Simulation summary

Q: What does HSE give for an adatom of Fe on free-standing monolayer 2H-MoTe2 (remark: the defect holds the carrier little better than the perfect sheet does; the same atoms are lower as another defect; a charge is only barely stable; such values missed their lab check)?
A: The transition level above valence band (0/-1) is 1.47 eV, the transition level below conduction band (0/-1) is 0.10 eV and the transition level relative to the vacuum level (0/-1) is -3.75 eV.

Q: What does r2SCAN+rVV10 give for the reaction Hf-O + NH3 → Hf-NH2 + H-O of one molecule with one Hf-O bond in Hf₂Si₂O₅N₂ in the amorphous state (at one 1.89 Å bond picked as typical, with the attacked Hf bonded to 3 O and 2 N, and the leaving O to 1 Si and 1 Hf at an angle of 157° to the bond, in the product) (remark: a learned potential made the glass; the attacked bond doesn't fully break)?
A: The Bader charge of the attacked Hf is 2.53 e, the Bader charge of the leaving O is -1.48 e, the Bader charge of the molecule's N is -1.38 e and the Bader charge of the transferred H is 0.69 e.

Q: What does HISS give for F on O's site in amorphous Ga-Zn oxide (Ga:Zn = 1:5) (at an O site originally bonded to Ga at 1.87 Å, Zn at 2.02 Å, Zn at 2.03 Å, Zn at 2.12 Å) (remark: a learned potential made the glass; not checked against measurements; one site in one model; one of its charges may have a lower form; the ion has left its site, so it's more like an interstitial near a neutral vacancy; includes a lasting rearrangement of the glass)?
A: The transition level below conduction band (+1/-1) is -0.35 eV.

Q: What does B3LYP-D4/C-PCM give for the aqueous oxidation of Si(OH)F₂-CH₃ (low-k organosilicate cluster model) at its Si-C bond by HO₂⁻ (3 more waters included explicitly, 1 mol dm⁻³ etchant, oxidation proceeds stepwise) (remark: this method missed its lab check)?
A: The Gibbs energy rise at 25 °C (between the two points that set ωB97M-V's barrier) is 102.0 kJ/mol.

Q: What does HSE give for Ba_{Hf}-V_{O} in monoclinic HfO₂ (space group P2₁/c) (charge +1, spin 1/2, on the O site with 3 Hf at a mean 2.08 Å, about C1 symmetry, nucleus: Hf with 7 O at 2.01 to 2.27 Å, 4.07 Å from the atom with the most spin) (remark: this charge is never the stable one)?
A: The net spin on the atom (in its Voronoi cell) is 0.002 electrons and the net d spin on the atom (in its PAW sphere) is 0.001 electrons.

Task: estimate the HISS result for nitrogen substituting for oxygen near the interface of amorphous HfO₂ on amorphous SiO₂ (a-HfO₂ side, 0.7 Å from interface 1, local coordination 1 Hf + 1 Si) (remark: one site in one model; shallow levels aren't counted).
Answer: stable charge with the Fermi level at the VBM of amorphous HfO2 2 e and stable charge with the Fermi level at the CBM of amorphous HfO2 -1 e

Task: estimate the transition-state theory with Eckart tunneling on ωB97M-V//ωB97X-D3(BJ) result for the gas-phase protolysis Pt(CH3)2(cod) + CH3CH2OH → Pt(CH3CH2O)(CH3)(cod) + CH4 (cod: 1,5-cyclooctadiene) (remark: this method missed its lab check on rates).
Answer: log10 of the rate constant in cm³ molecule⁻¹ s⁻¹ (100 °C, high-pressure limit) -32.5, log10 of the rate constant in cm³ molecule⁻¹ s⁻¹ (200 °C, high-pressure limit) -29.1, log10 of the rate constant in cm³ molecule⁻¹ s⁻¹ (300 °C, high-pressure limit) -26.8 and log10 of the rate constant in cm³ molecule⁻¹ s⁻¹ (400 °C, high-pressure limit) -25.1

Task: estimate the PBEsol on HSE06 geometries result for Al_{Zr}-Cl_{O} in monoclinic ZrO₂ (charge +1, spin 1/2, on the O site with 3 Zr at a mean 2.09 Å, about C1 symmetry, nucleus: O with 1 Al at 1.97 Å and 3 Zr at 2.18 to 2.60 Å, 2.65 Å from the atom with the most spin) (remark: this charge is never the stable one; the sign means little, as η is near 1).
Answer: quadrupole coupling eQVzz/h of ¹⁷O 1.51 MHz

Task: estimate the r2SCAN on r2SCAN+rVV10 geometries result for a freestanding (001)-oriented monoclinic Hf₀.₅Zr₀.₅O₂ (P21/c) thin film with a thickness of 6 cation layers (Hf and Zr in alternate planes, 2×1 cell, bare, doped with 1 Ta for Hf and 1 N for O per 53 Å² cell, dopants in the outermost cation layer at the face with the lower vacuum level before doping) (remark: the same calculation in r2SCAN+rVV10 missed its lab check).
Answer: segregation energy from the film's middle (negative if favorable) -0.645 eV per Ta

Task: estimate the DD-PBE0 on HSE06 geometries result for Ge_{Al}-Nᵢ in AlN (charge -1, spin 1/2, about Cs symmetry, nucleus: N with 3 Al at 1.87 to 1.89 Å and 1 Ge at 1.96 Å, 1.96 Å from the atom with the most spin, mean of 2 alike) (remark: this charge is never the stable one).
Answer: isotropic ¹⁴N hyperfine coupling a 51.2 MHz, axial ¹⁴N hyperfine coupling b (A∥ = a + 2b) 6.01 MHz, quadrupole coupling eQVzz/h of ¹⁴N 1.37 MHz and net spin on the atom (in its Voronoi cell) 0.127 electrons

Q: What does GGA-PBEsol give for orthorhombic HfAu₃ (space group Pmmn) (a < b setting) (remark: not checked against measurements)?
A: The product ρλ of resistivity and mean free path (constant mean free path, along a) is 16.5 ×10⁻¹⁶ Ω m², the product ρλ of resistivity and mean free path (constant mean free path, along b) is 9.36 ×10⁻¹⁶ Ω m², the product ρλ of resistivity and mean free path (constant mean free path, along c) is 23.0 ×10⁻¹⁶ Ω m² and the product ρλ of resistivity and mean free path (constant mean free path, averaged over directions) is 14.2 ×10⁻¹⁶ Ω m².

Q: What does RPBE//rev-vdW-DF2 give for the reaction CH3CH2OH* → CH2CH2OH* + H* on Ru(0001) precovered with 3.1 Me-amd per nm² (1.59 nm² cell, Me-amd: N,N'-dimethylacetamidinate) (remark: it binds differently on the clean surface; the clean surface's cell may differ in width)?
A: The energy of the transition state less that on the clean surface, both relative to the gas is 1.76 eV.